Computed values

Calculations on LaRuIrAsP [Imm2, no. 44] with BLYP (remark: doubtful: it includes the strain energy of another functional's geometry) yield an energy relative to the C2221 order of -6.321 meV/atom.
Calculations on Fe3Pd8 [C2/m, no. 12] with DFT (LDA) yield a density of states within about 0.4 eV of the Fermi level of 0.982 states/eV per atom, a spin polarisation near the Fermi level of -35.84 % and a largest spin moment on one atom of 3.142 μB.
Calculations on Zn8S5Se2Te [P3m1, no. 156] with LAK yield a computed band gap of 1.00 eV.
Calculations on PbTi3O7 [P21/m, no. 11] (uniaxial strain ∥ [100]: -3%) with GFN1-xTB (tight binding) yield a volume of 10.5 Å³ per atom.
Calculations on ErCr2Ga2 [I4/mmm, no. 139] with DFT-PBEsol yield a density of 8.227 g/cm³, a mean distance to the nearest neighbour of 2.608 Å, a lattice constant a of 3.737 Å, a lattice constant c of 11.87 Å and a mean distance from the Er site to its 8 nearest neighbours of 2.929 Å.
Calculations on Be2Mg3Se2Te3 [R3m, no. 160] ((0001)-plane biaxial strain: -1%) with SCAN+rVV10 yield a computed band gap of 1.83 eV.
Calculations on Sr4In2Zn6Sn3Ge5 [Fmm2] with DFT-PBEsol (remark: doubtful) yield a density of states within about 0.4 eV of the Fermi level of 0.217 states/eV per atom.
Calculations on Sc4Te3Se [Cmmm, no. 65] (Imma atomic arrangement with 42% mixed pairs) with WC (remark: doubtful: it includes the strain energy of another functional's geometry) yield an energy of formation of -1.32 eV per atom.
Calculations on Ru3CoAgAl4 [Fmm2] with DFT-r2SCAN yield a spin polarisation near the Fermi level of -4.37 % and a largest spin moment on one atom of 2.115 μB.
Calculations on Ta5W4Mo [P4/mmm, no. 123] with DFT-HSE06 yield a volume of 16.7 Å³ per atom.
Calculations on SrAuP [I-4m2] with DFT (LDA) yield a volume of 22.2 Å³ per atom.
With DFT-PBEsol, we obtain for tetragonal LiYO2 [I41/amd, no. 141] an energy of formation of -3.02 eV per atom.
With PET-OMat-S (machine-learned potential), we obtain for InGaAs2 [P3m1, no. 156] a lowest optical phonon at the zone centre (negative if imaginary) of 43.64 cm⁻¹.
With DFT-HSE06, we obtain for Ba2AgB2Se6 [C2/m, no. 12] a density of states within about 0.4 eV of the Fermi level of 0.102 states/eV per atom.
Calculations on AcInOTe2 [P4/nmm] with DFT-r2SCAN yield a hole mass (harmonic mean over directions) of 0.397 m_e.
With SevenNet-l3i5 (machine-learned potential), we obtain for Fe2Co4AlZn [P4/nmm] a bulk modulus of 173 GPa.
Calculations on MgAl2O4 [Cmcm] (+1.2% biaxial strain in the (001) plane) with DFT-HSE06 yield a computed smallest direct gap of 6.962 eV.
Calculations on ε-MoO3 ((001)-plane biaxial strain: -1.5%) with rev-vdW-DF2 yield a median energy of the optical transitions of 5.145 eV, an energy relative to the unstrained cell of 4.510 meV/atom and a mean in-plane stress, positive in tension of -3.752 GPa.
With DFT-PBEsol, we obtain for Ni2Ge [P-62m, no. 189] ((0001)-plane biaxial strain: +2%) a volume of 11.7 Å³ per atom.
With DFT-HSE06, we obtain for CrPt4AuP [P4/mmm, no. 123] a density of states within about 0.2 eV of the Fermi level of 0.369 states/eV per atom, a spin polarisation near the Fermi level of 58.02 % and a largest spin moment on one atom of 3.908 μB.
Calculations on Ba2Mg2AgAu3Zn2 [C2, no. 5] with DFT-PBEsol yield a density of states within about 0.2 eV of the Fermi level of 0.443 states/eV per atom.
With SCAN, we obtain for LaCuGe [P-6m2, no. 187] ((0001)-plane biaxial strain: +1.5%) a volume of 22.1 Å³ per atom.
With DFT-PBEsol, we obtain for Ni7Ge [P-6m2, no. 187] ((0001)-plane biaxial strain: +1.2%) a volume of 10.8 Å³ per atom.
Calculations on a sheet of Re2S2SeTe (on the lattice of W2S2SeTe) with DFT (LDA) (remark: doubtful) yield a work function of 4.69 eV.